1. Ba4Sr4SiGe3 in P-43m: PBEsol enthalpy of mixing ΔH_mix from the F-43m end members BaSrSi and BaSrGe 0.063 meV per atom